Q: What does r²SCAN give for an O atom (bonded to 2 In and 1 Zn; 3.97 Å from the defect) at an O vacancy holding two H (charge +2; as one H on metal and a hydroxyl; the missing O was bonded to 1 In and 2 Ga; nearest metals Ga at 1.9 Å, In at 1.9 Å, Ga at 3.1 Å, Ga at 3.2 Å and Ga at 3.6 Å) in amorphous mixed oxide of indium, gallium and zinc in the atomic proportions 2:3:1 (remark: such values missed their lab check; a learned potential made the glass; includes a lasting rearrangement of the glass)?
A: The quadrupole coupling C_Q of ¹⁷O is 4.88 MHz and the field-gradient asymmetry η is 0.71.

Task: estimate the RPBE on r²SCAN geometries result for vacancy-assisted lanthanum migration in NiSi in Pnma (Si-substitutional, in a pair with V_Si, axes chosen so that c > a > b) (remark: not checked against measurements; an upper bound; activation energies built on it missed their lab check).
Answer: migration barrier (along [010]) 1.53 eV, upper bound on the migration barrier (within the (001) plane) 2.11 eV and upper bound on the migration barrier (in all three dimensions) 2.30 eV

Task: estimate the RPBE result for a single Rh adatom at an A step (with a square microfacet) of Pd(111) (remark: the same calculation in r2SCAN+rVV10 missed its lab check on barriers; the adatom is metastable, as it's lower once it enters or rearranges the surface; the slab's magnetism may be an artefact).
Answer: hopping barrier on the upper terrace 0.056 eV, hopping barrier along the step's foot 0.548 eV, barrier for descending the step by a hop, from its upper edge 0.598 eV, Ehrlich-Schwoebel barrier by a hop (descent saddle less terrace saddle) 0.559 eV, barrier for descending the step by exchange, from its upper edge 0.098 eV and Ehrlich-Schwoebel barrier by exchange (descent saddle less terrace saddle) 0.059 eV

Q: What does harmonic transition-state theory on rev-vdW-DF2 give for Al(CH3)2Cl* → Al(CH3)2* + Cl* on the Al-terminated RuAl(100) surface with 6.5 CH3/nm² preadsorbed (surface cell area 1.07 nm²) (remark: this method missed its lab check on clean surfaces' barriers; the saddle has no imaginary mode on a rigid slab; the layer rearranges into a higher form than its reference, and a lower one may exist; may be too fast, as any rise to the separated fragments isn't counted)?
A: The log10 of the reaction probability per collision from the gas (300 °C, if the layer doesn't block it) is -13.3.

Task: estimate the r²SCAN + T-matrix and Boltzmann transport result for cobalt substituting for aluminum (Co_Al) in w-AlN (+2 charge state, 1 × 10²⁰ defects per cm³, excluding scattering by free carriers, isotropic average) (remark: this method missed its lab check on dopants that give free carriers; the defect's scattering is probably a little low).
Answer: lattice thermal conductivity at 200 K 288 W/(m K), lattice thermal conductivity at 400 K 133 W/(m K) and lattice thermal conductivity at 600 K 91.2 W/(m K)

Q: What does RPBE on rescaled rev-vdW-DF2 geometries give for subsurface interstitial O under the Si-terminated tetragonal MoSi2(112) surface (the most weakly bound atom of an adsorbed layer of 9.7 O atoms/nm² (8 per cell), with the others left on the surface, most stable site up to 2.15 Å deep) (remark: the same calculation in rev-vdW-DF2 missed its lab check on pure metals; the layer reconstructs the surface, and other reconstructions may be lower; a whole plane shifted sideways, so it may depend on the slab's size; metastable, as a structure with a displaced host atom lies over 1 eV lower; reference state: metastable, as a structure with another adatom moved lies lower)?
A: The energy relative to O on the surface is 1.17 eV.

Task: estimate the r²SCAN + Landauer transport result for Sn substitutionals on Si sites at the (113) TB in C54 TiSi2 (solute density 1.4 per nm², axis labels chosen so that a < b < c) (remark: this method missed its lab check on pure metals' clean boundaries; may not be converged).
Answer: specific resistance added to the clean boundary's 0.090 fΩ m², specific resistance 1.76 fΩ m², mean electron reflection probability 51.4 % and Landauer conductance per area 0.2920 ×10¹⁵ S/m²

Task: estimate the PBE0-D3(BJ)/SMD//B3LYP-D4 with no outer waters result for the aqueous conversion of [Bi(C6H4O2)(OH)(H2O)2] (roughly square pyramidal, singlet, ligand bound by 2 phenolic O) to [Bi(C6H4O2)(OH)] (trigonal pyramidal, singlet, ligand bound by 2 phenolic O) (balanced by liquid water; ligand, in any protonation state: catecholate) (remark: not checked against measurements).
Answer: standard Gibbs energy change at 25 °C -6.3 kJ/mol

Task: estimate the GGA-PBEsol result for the band of the antisymmetric N-C stretch of CH3 bonded to N (mixed with the rock of CH3 bonded to N; the lower in wavenumber of 2 such; one mode per cell) at the reacting site after the step SiMe2(NMe2)2 → SiMe2(NMe2)* + NMe2* on bare monoclinic HfO2(-111) (1.3 nm² cell) (remark: the product may have lower forms).
Answer: mean length of the stretching bonds 1.472 Å

Task: estimate the harmonic transition-state theory on RPBE//rev-vdW-DF2 result for the reaction NiCp(NO)* → Ni(Cp)* + NO* on Ni-terminated δ-Ni2Si(100) (axes b < a < c) precovered with 13.4 Si per nm² (surface cell area 1.05 nm²) (remark: an adsorbed state may be short-lived; may be too fast, as any rise to the separated fragments isn't counted).
Answer: log10 of the forward rate constant in s⁻¹ (200 °C) 6.8, log10 of the forward rate constant in s⁻¹ (300 °C) 7.9 and log10 of the forward rate constant in s⁻¹ (400 °C) 8.7

Task: estimate the r²SCAN+rVV10 result for Hf_1 on clean ZrN(100) (remark: this method missed its lab check on barriers; the program warned about an electronic state).
Answer: hopping diffusion barrier in the easiest direction 1.079 eV

Task: estimate the PBEsol + Landauer transport result for manganese at a Σ5 (001) twist grain boundary in face-centered cubic copper (occupying Cu lattice sites, 3.13 solutes per nm²) (remark: the same calculation in r2SCAN missed its lab check on pure metals' clean boundaries; what a magnetic solute adds depends strongly on the functional; may not be converged).
Answer: specific resistance added to the clean boundary's 0.111 fΩ m², specific resistance 0.271 fΩ m², mean electron reflection probability 23.1 % and Landauer conductance per area 0.8536 ×10¹⁵ S/m²